DFT results

When the etch step (*O)3Si(CH3) + HF(g) + H2O(g) → (*O)2SiF(CH3) + *OH + H2O(g) (HF breaking the Si-O back bond, with H2O as the proton's relay) on α-cristobalite SiO2(101) with 4.9 Si-CH3 per nm² (1.63 nm² cell) is calculated with HSE06-D3(BJ)//r²SCAN+rVV10 with a ωB97M-V cluster correction (remark: not checked against measurements; a better way to the gas may need less), the desorption energy of the gaseous product is 0.16 eV.